Calculated properties

Q: What does GGA-PBE give for tetragonal Pb2HfRuO6 (P4/mmm) (at p = 3 GPa)?
A: The lattice constant a is 4.053 angstrom, the length of lattice vector c is 8.120 angstrom, the density is 9.833 g/cc, the mean distance to the closest neighbouring atom is 2.171 angstrom, the minimum first-shell coordination distance d_min of Ru is 1.978 angstrom and the d_max from Ru to its first coordination shell is 2.027 angstrom.